Calculated properties

Formula  Case  Method  Remark  Result
Ni solute at the fcc Cu Σ5 (001) twist boundary  1.56 solutes per nm² of boundary  PBEsol  the same calculation in r2SCAN missed its lab check; the solute's site lies off the boundary plane  solute segregation energy from its most stable site in bulk Cu to the most favourable segregation site (negative for exothermic segregation) 0.02 eV
Mg diffusion along the coincidence interface of Cu(111) with N-terminated wurtzite AlN(000-1)  surface cell ratio 13:9, misorientation 13.9°, ε1 = -2.2% and ε2 = -2.2% in AlN  r²SCAN  this method missed its lab check; an idealized interface; the cell's two interfaces act on each other across the thin layer  segregation energy, E_seg, with respect to the most stable bulk site in Cu (negative for attraction) -1.91 eV
zirconium diffusion along the CSL heterointerface of Cu(111) and Ti(0001)  heterointerface cell of 4:3 surface cells at 30°, Ti lattice strained to fit by -0.6% and -0.6%  PBEsol  the same calculation in r2SCAN missed its lab check; an idealized interface  segregation energy, E_seg, with respect to the most stable bulk site in Cu (negative for attraction) -0.15 eV